Calculated properties

Task: estimate the DFT (r2SCAN) result for the Te(S) defect in PdAsS (P213, cubic) (1 in 8).
Answer: mean density of states in a window of roughly ±0.4 eV centred on E_F 0.407 states/eV per atom

Q: What does hybrid DFT (HSE06) give for the v(S) (q = 0) defect (site 3 of 4) in Cd4SnS4Se (Cm, monoclinic) (30-atom cell) (remark: doubtful: the average over energy may be far from the value at the Fermi level itself, and can even change the other way)?
A: The mean density of states in a window of roughly ±0.4 eV centred on E_F is 0.109 states/eV per atom.

Task: estimate the r2SCAN-L result for the B(i) (q = 0) defect in La2Rh3Ge (R-3m, rhombohedral) (24-atom cell).
Answer: mean density of states in a window of roughly ±0.4 eV centred on E_F 0.543 states/eV per atom

Task: estimate the r2SCAN-L result for the Se(S) (q = 0) defect (site 1 of 3) in TaW3S3Se5 (Pm, monoclinic) (24-atom cell).
Answer: mean density of states in a window of roughly ±0.4 eV centred on E_F 0.288 states/eV per atom